Relaxed structures from a DFT study of gaseous Sb(OH)(OiPr)2; name: hydroxodiisopropoxoantimony

They can include metastable forms and fragments. An ion may have rearranged or come apart. Learned potentials proposed many of the starting structures.

The neutral form of Sb(OH)(OiPr)2 (6 C, 15 H, 3 O and 1 Sb atoms, singlet), relaxed in ωB97X-D3(BJ):
25
pbc="F F F"
Sb 0.396 -1.703 1.453
O 1.607 -2.674 0.285
H 2.101 -2.057 -0.273
C -1.122 -2.318 -1.986
C -0.94 -1.082 -1.112
C -1.935 0.023 -1.442
O -1.113 -1.445 0.263
H -0.996 -2.066 -3.052
H -0.383 -3.087 -1.717
H -2.131 -2.736 -1.842
H 0.083 -0.686 -1.261
H -2.964 -0.335 -1.283
H -1.833 0.34 -2.493
H -1.771 0.9 -0.798
C 1.089 2.198 0.193
C 0.692 1.216 1.287
C 1.105 1.691 2.677
O 1.312 -0.039 0.995
H 0.625 3.184 0.362
H 0.769 1.827 -0.792
H 2.183 2.323 0.178
H -0.41 1.098 1.262
H 2.199 1.804 2.727
H 0.638 2.659 2.92
H 0.8 0.964 3.448

The cation of Sb(OH)(OiPr)2 (6 C, 15 H, 3 O and 1 Sb atoms, charge +1, doublet), relaxed in ωB97X-D3(BJ):
25
pbc="F F F"
Sb 1.7 -1.574 0.561
O 2.377 -0.83 -1.071
H 3.333 -0.858 -1.217
C -0.6 -2.4 -2.133
C -0.681 -1.172 -1.242
C -2.102 -0.697 -0.997
O -0.117 -1.499 0.07
H -1.037 -2.181 -3.119
H 0.446 -2.704 -2.293
H -1.156 -3.238 -1.685
H -0.077 -0.36 -1.68
H -2.701 -1.495 -0.533
H -2.574 -0.416 -1.951
H -2.123 0.183 -0.335
C 1.125 2.802 1.158
C 0.653 1.359 1.149
C -0.314 1.043 2.374
O 1.684 0.48 1.346
H 0.259 3.471 1.044
H 1.813 2.975 0.318
H 1.642 3.042 2.099
H 0.071 1.078 0.251
H 0.215 1.218 3.319
H -1.142 1.758 2.261
H -0.694 0.016 2.308

The anion of Sb(OH)(OiPr)2 (6 C, 15 H, 3 O and 1 Sb atoms, charge -1, doublet), relaxed in ωB97X-D3(BJ):
25
pbc="F F F"
Sb -0.416 -0.321 0.104
O 0.685 1.122 -0.719
H 1.108 1.517 0.056
C -0.558 1.095 3.939
C 0.166 0.062 3.064
C 1.387 -0.521 3.79
O 0.534 0.616 1.849
H -1.441 1.479 3.404
H -0.887 0.668 4.904
H 0.114 1.948 4.14
H -0.551 -0.788 2.911
H 1.874 -1.275 3.151
H 2.12 0.281 3.988
H 1.114 -0.994 4.752
C -0.724 0.823 -3.615
C -0.236 -0.498 -3.011
C -0.375 -1.65 -4.014
O -0.953 -0.811 -1.853
H -0.589 1.629 -2.879
H -0.164 1.084 -4.532
H -1.797 0.746 -3.867
H 0.843 -0.374 -2.78
H 0.191 -1.455 -4.943
H -0.005 -2.587 -3.567
H -1.439 -1.795 -4.273

The neutral form of Sb(OiPr)2 (6 C, 14 H, 2 O and 1 Sb atoms, doublet), relaxed in ωB97X-D3(BJ):
23
pbc="F F F"
Sb 0.043 -0.952 2.29
C -1.461 2.313 1.63
C -1.179 1.187 0.641
C -2.088 1.241 -0.58
O -1.38 -0.08 1.277
H -0.789 2.243 2.5
H -1.31 3.298 1.16
H -2.501 2.251 1.989
H -0.128 1.264 0.304
H -3.142 1.149 -0.271
H -1.859 0.415 -1.27
H -1.962 2.193 -1.12
C 1.478 -2.767 -0.542
C 1.184 -1.275 -0.427
C 2.055 -0.436 -1.353
O 1.423 -0.834 0.914
H 1.297 -3.128 -1.567
H 0.834 -3.344 0.142
H 2.529 -2.968 -0.279
H 0.122 -1.101 -0.684
H 1.817 0.633 -1.243
H 3.119 -0.579 -1.105
H 1.897 -0.723 -2.405

The cation of Sb(OiPr)2 (6 C, 14 H, 2 O and 1 Sb atoms, charge +1, singlet), relaxed in ωB97X-D3(BJ):
23
pbc="F F F"
Sb 1.404 1.079 -0.702
C -0.391 -2.001 -1.516
C -0.728 -0.61 -2.022
C -1.303 -0.582 -3.424
O 0.521 0.178 -2.069
H -1.304 -2.615 -1.489
H 0.334 -2.492 -2.183
H 0.018 -1.967 -0.494
H -1.401 -0.102 -1.315
H -0.616 -1.064 -4.136
H -2.258 -1.129 -3.437
H -1.493 0.449 -3.755
C 1.396 2.048 2.289
C 0.221 1.115 2.051
C 0.261 -0.148 2.892
O 0.15 0.708 0.647
H 2.358 1.534 2.111
H 1.406 2.39 3.335
H 1.337 2.952 1.657
H -0.725 1.651 2.223
H 1.2 -0.7 2.726
H 0.199 0.112 3.96
H -0.586 -0.804 2.648

The anion of Sb(OiPr)2 (6 C, 14 H, 2 O and 1 Sb atoms, charge -1, singlet), relaxed in ωB97X-D3(BJ):
23
pbc="F F F"
Sb 0.014 -0.976 2.192
C -2.315 2.45 1.16
C -1.001 1.672 1.259
C -0.062 2.004 0.096
O -1.297 0.298 1.297
H -2.965 2.208 2.017
H -2.14 3.541 1.146
H -2.851 2.168 0.237
H -0.487 1.971 2.199
H -0.543 1.747 -0.863
H 0.859 1.409 0.184
H 0.199 3.078 0.084
C 2.318 -2.485 -1.072
C 1.008 -2.049 -0.412
C 0.051 -1.417 -1.426
O 1.308 -1.153 0.63
H 2.14 -3.206 -1.889
H 2.981 -2.953 -0.326
H 2.841 -1.606 -1.487
H 0.507 -2.951 0.001
H -0.868 -1.091 -0.914
H 0.518 -0.528 -1.884
H -0.214 -2.13 -2.229

The neutral form of Sb(OH)(OiPr) (3 C, 8 H, 2 O and 1 Sb atoms, doublet), relaxed in ωB97X-D3(BJ):
14
pbc="F F F"
Sb 1.614 0.409 2.238
O 1.649 2.243 1.542
H 0.781 2.666 1.554
C 0.59 -1.295 -0.799
C -0.071 -0.084 -0.151
C -1.547 0.034 -0.507
O 0.024 -0.18 1.277
H 0.526 -1.238 -1.898
H 1.656 -1.353 -0.523
H 0.096 -2.221 -0.465
H 0.45 0.832 -0.489
H -1.992 0.916 -0.021
H -1.681 0.13 -1.596
H -2.092 -0.86 -0.163

The cation of Sb(OH)(OiPr) (3 C, 8 H, 2 O and 1 Sb atoms, charge +1, singlet), relaxed in ωB97X-D3(BJ):
14
pbc="F F F"
Sb -0.609 -0.266 2.686
O -1.214 1.438 2.127
H -1.694 2.019 2.737
C 1.599 -0.441 -0.839
C 0.304 0.005 -0.192
C -0.943 -0.311 -0.997
O 0.209 -0.731 1.096
H 1.735 0.103 -1.786
H 2.462 -0.225 -0.193
H 1.575 -1.519 -1.057
H 0.337 1.076 0.058
H -1.853 0.034 -0.483
H -0.89 0.209 -1.965
H -1.018 -1.392 -1.191

The anion of Sb(OH)(OiPr) (3 C, 8 H, 2 O and 1 Sb atoms, charge -1, singlet), relaxed in ωB97X-D3(BJ):
14
pbc="F F F"
Sb 0.133 2.772 0.296
O -1.873 2.581 -0.061
H -2.304 2.656 0.795
C -0.842 -0.661 -0.547
C 0.547 -0.148 -0.158
C 1.443 -1.28 0.351
O 0.457 0.838 0.838
H -0.784 -1.424 -1.345
H -1.462 0.181 -0.891
H -1.336 -1.107 0.334
H 1.014 0.282 -1.072
H 1.009 -1.72 1.265
H 2.442 -0.89 0.602
H 1.555 -2.079 -0.404
